Calculated properties

M-phase (P21/c) ZrO2 (-101) film with 8 layers of metal ions and vacuum on both sides, 35 Å² surface cell, 1 HCl added to each of the top and bottom faces by one-shot HSE06 on r2SCAN+rVV10 orbitals and geometries (remark: not checked against measurements; sensitive to the arrangement of H; the k-mesh can miss a band edge) → ionisation energy (mean of both faces) 8.73 eV, electron affinity (mean of both faces) 3.45 eV, theoretical band gap (counting any surface states) 5.3 eV
free-standing (101) slab of polar orthorhombic (Pca21) HfO2 with 8 cation layers, polar c axis, 1 O replaced with F (2 F per O) on each face of a 36 Å² surface cell by HSE06 on r2SCAN+rVV10 geometries (remark: not checked against measurements; it may have no barrier to the lower form; only metastable; the k-mesh can miss a band edge) → ionisation energy (polarization's positive face) 7.08 eV, ionisation energy (polarization's negative face) 9.55 eV, electron affinity (polarization's positive face) 2.65 eV, electron affinity (polarization's negative face) 5.13 eV, theoretical band gap (counting any surface states) 4.4 eV
a free-standing (011) film of 8 cation layers cut from polar orthorhombic (Pca21) Hf0.5Zr0.5O2, polar axis c, Hf and Zr in alternate planes, with 3 × (O replaced by 2 F) on each face per 37 Å² cell by r2SCAN+rVV10 (remark: the same calculation in HSE06 missed its lab check; the k-mesh can miss a band edge) → ionisation energy (from the bulk band edge, polarization's positive face) 8.93 eV, ionisation energy (from the bulk band edge, polarization's negative face) 10.13 eV